Calculated properties

At the band alignment (HSE06, as a correction to r2SCAN+rVV10) level, a (101)-oriented surface of schiavinatoite (NbBO4) (remark: about 0.7 eV more on a face of like energy) shows a HSE06 hole injection barrier from silicon at the most stable surface of 2.64 eV.